interstitial Pb in organosilicate glass (SiCOH) with a CH3/Si ratio of 2/3, net charge +1, mean of per-cell minimum-energy sites by r2SCAN (remark: this method missed its lab check; the glass is a bond-switching model) -> distance from Pb to its nearest atom 2.64 Å
single Pb impurity atom in fluorosilicate glass (FSG) (SiOF) with 7% F, net charge +2, mean of per-cell minimum-energy sites by r2SCAN (remark: this method missed its lab check; the glass is a bond-switching model) -> distance from Pb to its nearest atom 2.48 Å
an extra Pb atom in amorphous Al2O3, charge 0, mean over cells' lowest sites by r2SCAN (remark: this method missed its lab check; a learned potential made the glass; charge or spin leaves the guest in some cells) -> distance from Pb to its nearest atom 2.37 Å
an extra Pb atom in amorphous SiO2, charge 0, mean over cells' lowest sites by r2SCAN (remark: this method missed its lab check; a learned potential made the glass) -> distance from Pb to its nearest atom 2.51 Å